* C vacancy near the SiO₂/4H-SiC(11̄00) interface, site coordinated to 4 Si in the 4H-SiC layer, at a distance of 2.0 Å from interface 1: r2SCAN meta-GGA (remark: one site in one model; the same calculation in HSE06 missed its lab check) 0/-2 trap level above the valence band edge of 4H-SiC 2.48 eV